DFT results

PBE run on Ti2NbN3 [P-3m1], (0001) biaxial strain, ε = +2.4% finished: strain component in the direction normal to (0001) = -2.122 %
PBE+D3(BJ) run on KLaSn2O6 [P4/mmm], +6.75% shear strain between [110] and [001] finished: calculated min. direct gap = 1.742 eV
PBE run on Ti2Nb3VN6 [Cm] finished: net spin moment = 0.03 Bohr magnetons per atom
HSE06@PBE run on HfZrO4 [P-4m2], +2.4% biaxial strain in the (001) plane finished: calculated band gap E_g = 5.80 eV
PBEsol+D3 run on In2GaAs3 [Imm2] finished: calculated band gap E_g = 0.00 eV
rVV10 run on 4H-cadmium iodide [P63mc] finished: bulk modulus K = 20 GPa [experiment: CdI2 (phase not stated): bulk modulus 17.4 GPa]
PBE run on Zr2Co2PSb [R3m], under an applied pressure of 1.5 GPa finished: (V − V_0)/V_0 = -0.990 %
PET-OMat-S (machine-learned potential) run on rubidium aluminate (RbAlO2) [Fd-3m], at the lattice parameters of CsAlO2 finished: aggregate compressional wave velocity V_P = 6.166 km/s, transverse wave speed c_T in a polycrystalline solid = 3.428 km/s, Debye temperature (elastic) = 439.7 K